1. α-cristobalite SiO<sub>2</sub>(101) surface with 4.9 single silanol groups per nm², band of the torsion of OH2 bonded to La (mixed with the rock of OH2 bonded to La; one mode per cell) at the reacting site after the step La-O-H* + Hf(NMe2)4 → La-O-Hf(NMe2)3* + HNMe2 (earlier: LaCp3 binds at O-H and loses Cp as CpH, then H2O replaces the grafted group's Cp with OH, releasing CpH (twice)), in-plane cell area of 1.6 nm²: rev-vdW-DF2 (remark: not checked against measurements; other bonds also changed, which the equation doesn't show; the product may have lower forms) IR band intensity per simulation cell (electric field along the surface normal) 47 km/mol